Computed values

Formula	Symmetry	Theory	Remark	Result
HgPb2Br4	C2/m	vdW-DF3-opt2	-	calculated electronic band gap 1.32 eV
rhombohedral ZrSi<sub>3</sub>Ge<sub>4</sub>	R3m, rhombohedral	DFT (PBEsol)	-	ΔH<sub>f</sub> 0.15 eV per atom
trigonal Pd<sub>3</sub>MgCu<sub>2</sub>	P-3m1, trigonal	EAM (force field)	doubtful: it relaxed to a cell whose proportions differ from the given one's by over 8%	incompressibility 126 GPa
hexagonal ordered Zr<sub>2</sub>NTe<sub>0.5</sub>Se<sub>0.5</sub>	P-6m2, hexagonal	MACE-MPA-0 (machine-learned potential)	-	V/N 17.1 Å^3/atom